DFT results

LDA predicts that ordered Hf1.25Zr0.75O (No. 8) (remark: doubtful: it includes the strain energy of another functional's geometry) has a ΔEf of -2.08 eV/atom. GAM predicts that In3GaN2As2 (No. 8) (-1% isotropic strain within the (010) plane) has a strain energy per atom of 1.969 meV per atom and a half-trace of the in-plane stress tensor (compression negative) of -1.382 GPa. vdW-DF predicts that In5AlN5As (No. 156) has a density of states N(E) averaged over approximately EF ± 0.4 eV of 0.114 states/eV per atom. PBEsol gives Al4AsSb3 (I-42m) a speed of sound (shear waves, polycrystal) of 2.737 km/s and a Debye characteristic temperature from elastic data of 300.1 K. PBEsol gives Mg5ZnTeS2Se3 (No. 1) an average volume per atom of 25.2 Å³ per atom. HSEsol+SOC gives BaSr3Ni4Si4 (No. 107) (P = 3 GPa) an average volume per atom of 20.2 Å³ per atom. r2SCAN predicts that Sc2PSe (No. 123) has a ρ(300 K) of 18.2 uOhm cm. PBEsol predicts that CoAuBi3 (No. 11) (+1% isotropic strain within the (001) plane) (remark: without LO-TO splitting) has a highest Γ-point phonon frequency of 233 cm-1.